Computed values

With HSE06 on r2SCAN geometries, we obtain for an O atom (bonded to 2 In and 2 Zn at 1.98 to 2.39 Å) in amorphous In-Zn mixed oxide with a molar In-to-Zn ratio of 1:1 (quenched, defect-free, sample ID 6) (remark: such values missed their lab check; a learned potential made the glass) a ¹⁷O QCC (C_Q) of -2.11 MHz.